Benchmark for cubic Cd(CN)2 (P-43m)

Density
- experiment: 2.23 g/cm³ (cubic)
- calculated, DFT-r2SCAN: 2.07 g/cm³